1. a 3-layer stack of MoS2 in AbA CaC AbA stacking, sites lettered from the bottom, anions in capitals, doped by two symmetric gates, carriers at 300 K, atoms held fixed: rev-vdW-DF2 with spin-orbit coupling (remark: not checked against measurements) fraction of the 2DHG in layer 1 from the bottom at sheet density ps = 0.3×10¹³ cm⁻² 0.22, fraction of the 2DHG in layer 2 from the bottom at sheet density ps = 0.3×10¹³ cm⁻² 0.55, fraction of the 2DHG in layer 3 from the bottom at sheet density ps = 0.3×10¹³ cm⁻² 0.22, carrier density in layer 1 from the bottom normalized to the total of 0.3×10¹³ electrons/cm² 0.22, carrier density in layer 2 from the bottom normalized to the total of 0.3×10¹³ electrons/cm² 0.56, carrier density in layer 3 from the bottom normalized to the total of 0.3×10¹³ electrons/cm² 0.22